Simulation summary

| compound | system | theory | remark | result |
|---|---|---|---|---|
| added boron atom in amorphous WSi2 | in one cell, at the most stable site, with nearby atoms Si 1.97, Si 2.04, Si 2.10, W 2.24, W 2.25, W 2.32 Å away | r²SCAN | a learned potential made the glass | lowest of the three B vibrational frequencies with host atoms fixed 486 1/cm; ν2 of B (fixed host, ν1 ≤ ν2 ≤ ν3) 631 1/cm; highest of the three local vibrational mode (LVM) frequencies of B in the frozen host 686 1/cm |
| added boron atom in amorphous Ti35Si22N43 | in one cell, at the highest saddle of the easiest endless path, with nearby atoms N 1.44, Ti 2.14, Ti 2.23, Ti 2.30 Å away | r²SCAN | a learned potential made the glass; no mode is imaginary here, as the unstable one also moves the host | lowest of the three B vibrational frequencies with host atoms fixed 125 1/cm; ν2 of B (fixed host, ν1 ≤ ν2 ≤ ν3) 614 1/cm; highest of the three local vibrational mode (LVM) frequencies of B in the frozen host 872 1/cm |
| the transition state for diffusion of B into the Co/Si-terminated CoSi2(110) surface | 1.2 B atoms/nm², between its most stable site up to 2.15 Å deep and that 2.15 to 4.3 Å deep | rev-vdW-DF2 | the saddle leads to a state with a displaced host atom | lower of the two B vibrational frequencies perpendicular to the path (host atoms fixed) 420 1/cm; ν⊥(B) (higher of two modes perpendicular to the path, fixed host) 665 1/cm |
| subsurface B interstitial in Cu(110) | 1.8 × 10¹⁴ B atoms/cm², most stable position in the 2.15–4.3 Å depth range | rev-vdW-DF2 | - | lowest of the three vibrational frequencies of B (host atoms fixed) 575 1/cm; ν_mid(B) (middle of 3 modes, fixed host) 605 1/cm; largest of the three boron vibration frequencies in the rigid-lattice approximation 619 1/cm |